Nb2TeS2 [Cm]; DFT-LDA; density of states within about 0.4 eV of the Fermi level: 0.387 states/eV per atom
HfPdGe [P31m], substitutional Bi on the Ge site (next to 6 Hf and 3 Pd), 1 of 9 replaced; WC; density of states within about 0.4 eV of the Fermi level: 0.376 states/eV per atom
Ti2Co3Sn2 [R3m], substitutional Cu on the Co site (site 3 of 3), 1 of 12 replaced; DFT (PBEsol); density of states within about 0.4 eV of the Fermi level: 0.599 states/eV per atom; spin polarisation near the Fermi level: 19.59 %; net spin moment of the cell: 2.099 μB; largest spin moment on one atom: 0.512 μB
YCoSb2 [P4/nmm], neutral Y vacancy, 32-atom simulation cell; DFT (r2SCAN); density of states within about 0.4 eV of the Fermi level: 0.496 states/eV per atom; spin polarisation near the Fermi level: -16.66 %; net spin moment of the cell: 10.58 μB; largest spin moment on one atom: 1.490 μB
ordered TiW0.5Mo0.5S4 [Imm2], neutral H interstitial, 24-atom simulation cell; r²SCAN+D3(BJ) (remark: doubtful: the average over energy may be far from the value at the Fermi level itself, and can even change the other way); density of states within about 0.4 eV of the Fermi level: 0.262 states/eV per atom
LaNiBi [P63/mmc], Sb substituting for Bi, 1 in 12; hybrid DFT (HSE06); density of states within about 0.4 eV of the Fermi level: 0.333 states/eV per atom
YSi3 [I4/mmm], substitutional In on the Y site (17-fold site), 1 of 8 replaced; r²SCAN+rVV10; density of states within about 0.4 eV of the Fermi level: 0.330 states/eV per atom
CsCl-type VRu; HSEsol (remark: doubtful: a missing or small moment may come from starting with too little spin, or none); density of states within about 0.4 eV of the Fermi level: 1.135 states/eV per atom